First-principles data

With optPBE-vdW, we obtain for Al8PNAs2Bi2Sb2 (Pm, #6) (remark: doubtful: it includes the strain energy of another functional's geometry) an energy of mixing from Al4PAsBiSb and Al4NAsBiSb in the Pm structure of 63.47 meV/atom.